Simulation summary

crystal  symmetry  system  theory  remark  energy of substitution [eV]
lithium niobite (LiNbO2)  -  Au-on-Li substitution (AuLi), 1/8 substitution  PBEsol  -  6.94
Y5PtTe4  Fmmm  Lu-on-Y substitution (LuY) (next to 6 Te), 1/15 substitution  optB88-vdW  doubtful: it includes the strain energy of another functional's geometry  0.53
La2Pd4ZnAl3  C222  Y-on-La substitution (YLa), 1/8 substitution  PBEsol  -  0.01
MgScSe2  R3m  S-on-Se substitution (SSe) (site 1 of 2), 1/14 substitution  PET-OMAD-S (machine-learned potential)  -  -0.39